Calculated properties

ordered AlSb₀.₁₂₅As₀.₈₇₅ in F-43m, interstitial nitrogen atom (Nᵢ), ordered alloy, at the chemical-potential limit that minimizes the defect formation energy, μ_N = -2.71 eV referenced to the element | r2SCAN with HSE06 band edges (remark: a lower state may be missing; not checked against measurements) | E_f(q = +1, EF = E_VBM) 3.73 eV | E_f(q = 0, EF = E_VBM) 4.00 eV | E_f(q = -1, EF = E_VBM) 5.19 eV | E_f(q = -2, EF = E_VBM) 6.49 eV | E_f(q = -3, EF = E_VBM) 7.53 eV | midgap formation energy 4.00 eV
ordered Ga₀.₅Al₀.₅Sb in P-4m2, substitutional ruthenium on the aluminum site (RuAl), ordered alloy, at the chemical-potential limit that minimizes the defect formation energy, μ_Ru = -1.3 eV and μ_Al = -0.48 eV referenced to the elements | r2SCAN+rVV10 with HSE06 band edges (remark: not checked against measurements) | E_f(q = +1, EF = E_VBM) 2.60 eV | E_f(q = 0, EF = E_VBM) 3.17 eV | E_f(q = -1, EF = E_VBM) 4.05 eV | E_f(q = -2, EF = E_VBM) 5.22 eV | E_f(q = -3, EF = E_VBM) 7.05 eV | midgap formation energy 3.15 eV
Ta₃N₅ in Cmcm, substitutional rhodium on the tantalum site (RhTa), 8f position, 6-fold N coordination at mean distance 2.09 Å, chemical potentials vs the elements: Rh -0.3 eV, Ta -1.68 eV | r2SCAN with HSE06 band edges (remark: an unsure finite-size correction; not checked against measurements) | E_f(q = +6, EF = E_VBM) 1.91 eV
alpha-Bi₂Se₃, interstitial copper atom (Cuᵢ), growth conditions chosen to minimise the dopant's formation energy, Cu chemical potential 0 eV referenced to the element | r2SCAN+rVV10 with HSE06 band edges (remark: a lower state may be missing; not checked against measurements) | E_f(q = +3, EF = E_VBM) 0.42 eV | E_f(q = +1, EF = E_VBM) -0.22 eV | midgap formation energy 0.18 eV
ordered Ga₀.₇₅Al₀.₂₅P in P-43m, substitutional lanthanum on the aluminum site (LaAl), ordered alloy, at the chemical-potential limit that minimizes the defect formation energy, μ_La = -2.62 eV and μ_Al = -0.49 eV referenced to the elements | r2SCAN with HSE06 band edges (remark: not converged with the cell's size; the defect may not keep this charge in a larger cell; not checked against measurements) | E_f(q = -1, EF = E_VBM) 5.75 eV | E_f(q = -2, EF = E_VBM) 8.56 eV
Aurivillius-phase SrBi2Ta2O9 in Cmc21, P on O's site, on the 8b site with 1 Ta neighbours at a mean 1.89 Å, with the pure elements as reservoirs | HSE06 (remark: not checked against measurements) | E_f(q = -1, EF = E_VBM) 7.94 eV
ordered Hf₀.₅Zr₀.₅O₂ in P-1, substitutional gallium on the hafnium site (GaHf), ordered alloy, elemental reference states for all atomic chemical potentials | HSE06 (remark: a hybrid suits this metal reservoir poorly; not checked against measurements) | E_f(q = +1, EF = E_VBM) 6.87 eV
YAG (Y₃Al₅O₁₂), substitutional rhodium on the yttrium site (RhY), atoms exchanged with reservoirs of the pure elements | HSE06 (remark: a hybrid suits this metal reservoir poorly; not checked against measurements) | E_f(q = -2, EF = E_VBM) 16.99 eV
monoclinic As₂Se₃, interstitial platinum atom (Ptᵢ), growth conditions chosen to minimise the dopant's formation energy, Pt chemical potential -1.24 eV referenced to the element | r2SCAN+rVV10 with HSE06 band edges (remark: a lower state may be missing; not checked against measurements) | E_f(q = +2, EF = E_VBM) 0.16 eV | E_f(q = +1, EF = E_VBM) 1.14 eV | E_f(q = 0, EF = E_VBM) 1.74 eV | E_f(q = -1, EF = E_VBM) 3.42 eV | E_f(q = -2, EF = E_VBM) 4.98 eV | E_f(q = -4, EF = E_VBM) 9.45 eV
BiSbTe₃ in P2/m, substitutional lanthanum on the antimony site (LaSb), ordered alloy, at the chemical-potential limit that minimizes the defect formation energy, μ_La = -4.46 eV and μ_Sb = 0 eV referenced to the elements | r2SCAN+rVV10 with HSE06 band edges (remark: an unsure finite-size correction; not checked against measurements) | E_f(q = 0, EF = E_VBM) 0.71 eV | midgap formation energy 0.71 eV
α-MoTe₂, substitutional germanium on the molybdenum site (GeMo), growth conditions chosen to minimise the dopant's formation energy, chemical potentials of -0.13 eV (Ge) and -0.92 eV (Mo) referenced to the elements | r2SCAN+rVV10 with HSE06 band edges (remark: not converged with the cell's size; not checked against measurements) | E_f(q = 0, EF = E_VBM) 2.29 eV | midgap formation energy 2.29 eV
ordered Ga₀.₂₅Al₀.₇₅P in P-43m, substitutional lithium on the aluminum site (LiAl), ordered alloy, at the chemical-potential limit that minimizes the defect formation energy, μ_Li = -1.19 eV and μ_Al = -1.38 eV referenced to the elements | r2SCAN with HSE06 band edges (remark: an unsure finite-size correction; not checked against measurements) | E_f(q = +4, EF = E_VBM) 2.01 eV